{"compound": "tetragonal FeCuK2F6", "space_group": "P4/mmm", "method": "AM05", "density of states within about 0.2 eV of the Fermi level [states/eV per atom]": 0.425, "spin polarisation near the Fermi level [%]": -59.09, "largest spin moment on one atom [μB]": 3.903}
{"compound": "orthorhombic Ta2S5", "space_group": "Cmmm", "method": "r2SCAN", "density of states within about 0.2 eV of the Fermi level [states/eV per atom]": 0.487}
{"compound": "orthorhombic VZr2HfN4", "space_group": "Pmm2", "system": "+2.4% uniaxial strain along [010], other dimensions held", "method": "PBE", "density of states within about 0.2 eV of the Fermi level [states/eV per atom]": 0.431, "spin polarisation near the Fermi level [%]": 15.47, "largest spin moment on one atom [μB]": 1.492, "energy relative to the unstrained cell [meV/atom]": 9.818, "uniaxial stress, positive in tension [GPa]": 11.30}
{"compound": "ReMoS2Se2", "system": "atomically thin sheet, +0.75% biaxial strain in its plane", "method": "PBE+SOC", "density of states within about 0.2 eV of the Fermi level [states/eV per atom]": 0.495}
{"compound": "hexagonal NbLiNCl", "space_group": "P-6m2", "system": "+0.8% biaxial strain in the (0001) plane", "method": "PBE+D3(BJ)", "density of states within about 0.2 eV of the Fermi level [states/eV per atom]": 0.554, "energy relative to the unstrained cell [meV/atom]": 1.790, "mean in-plane stress, positive in tension [GPa]": 2.771}
{"compound": "cubic Ta", "space_group": "Fm-3m", "method": "r2SCAN", "density of states within about 0.2 eV of the Fermi level [states/eV per atom]": 1.105, "mean Fermi velocity [10⁵ m/s]": 5.829}
{"compound": "trigonal YI", "space_group": "P-3m1", "method": "LDA", "density of states within about 0.2 eV of the Fermi level [states/eV per atom]": 1.448, "mean Fermi velocity [10⁵ m/s]": 2.028}
{"compound": "AuGaSTe", "space_group": "Fmmm", "method": "optB88-vdW", "density of states within about 0.2 eV of the Fermi level [states/eV per atom]": 0.715}